DFT results

Crystal & Space group & Method & Result \\
\hline
CaH$_2$ & No. 225 & r2SCAN & median energy of the optical transitions 6.744 eV \\
Cs3KTe2Cl8I4 & P-4m2 & RS-DDH & median energy of the optical transitions 7.291 eV \\
Al$_2$AsN & No. 8 & SG4 & median energy of the optical transitions 4.502 eV; energy of mixing from AlN and AlAs in the P63mc structure 181.1 meV/atom \\
ScNbO$_4$ & No. 88 & HSE06 & median energy of the optical transitions 9.024 eV \\
PbCdSnSe$_3$ & No. 5 & LAK & median energy of the optical transitions 3.107 eV \\